Computed values

Within PET-OMat-S (machine-learned potential), Y2NiGe6 in Amm2 is found to have an atomic volume of 19 A^3/atom.
Ca4Cu6AlInSn8 in I-42m was studied in GGA-PBEsol, where its atomic volume equals 22 A^3/atom.